{"formula": "pre-reaction complex of the gas-phase ligand exchange IrF6 + Al(CH3)2Cl → IrClF5 + Al(CH3)2F", "case": "spin multiplicity 4", "xc": "ωB97X-D3(BJ)", "distance between the Ir and F atoms whose bond is broken in the reaction [angstrom]": 2.06, "Mayer bond order of the Ir–F bond broken in the reaction": 0.32, "distance between the Al and Cl atoms whose bond is broken in the reaction [angstrom]": 2.09, "Mayer bond order of the Al–Cl bond broken in the reaction": 1.23, "d(Ir–Cl) for the bond formed by the reaction [angstrom]": 5.10, "Mayer bond order (MBO) of the Ir–Cl bond created during the reaction": 0.00}